Simulation summary

According to DFT (PBEsol), a (100)-oriented film of ZrAgAl (thickness of about 11 Å, with substitution of the outermost Ag by Cu) has a WF of 3.9 eV.